Computed values

DFT (PBEsol) run on GaSb₂BAs₄ (space group #156) finished: lowest optical phonon at the zone centre (negative if imaginary) = -32.00 cm⁻¹
DFT (r2SCAN) run on Si2GeSn (space group Cm), -1.5% uniaxial strain along [010] finished: lowest optical phonon at the zone centre (negative if imaginary) = 27.58 cm⁻¹
DFT (r2SCAN) run on InScB₂N₄ (space group #121) finished: lowest optical phonon at the zone centre (negative if imaginary) = 213.9 cm⁻¹, mean electronic relative permittivity = 7.104, long-wavelength refractive index (mean over directions) = 2.665, birefringence (extraordinary less ordinary index) = 0.386
PET-OMat-S (machine-learned potential) run on TaPtCoAl (space group P4mm) finished: lowest optical phonon at the zone centre (negative if imaginary) = 93.73 cm⁻¹